Computed values

formula & system & theory & remark & Ta 4f7/2 core-level binding energy relative to E$_F$ (calibrated against one experimental peak) [eV] & Ta 4f7/2 binding energy shift relative to the substrate peak [eV] \\
\hline
pristine Ta(110) & surface Ta atom (bonded to 2 H and 10 Ta, and to Si of the adsorbate; 0.2 Å above the adsorbate-free surface's top heavy atom) beside the adsorbed product of the step SiH4 → SiH3* + H*, adsorbed at an areal density of 0.81/nm² & RPBE ΔSCF on r²SCAN+rVV10 geometries & its lab check passed, but had no case like this; the product may have lower forms & 22.13 & 0.56 \\